Compound & Symmetry & Case & Theory & Remark & Result \\
\hline
hexagonal ZrOsAs & P-62m, hexagonal & - & r2SCAN+SOC & doubtful: it includes the strain energy of another functional's geometry & formation enthalpy -0.71 eV per atom \\
SrCaO2 & P4/mmm & F substituting for O (next to 2 Ca and 4 Sr), 1 in 16 & r²SCAN & doubtful: the moment doesn't fit the electron count, so bands are partly filled on this k-mesh & theoretical maximum gap around the Fermi energy 3.813 eV; theoretical electronic gap between occupied and empty levels 0.000 eV \\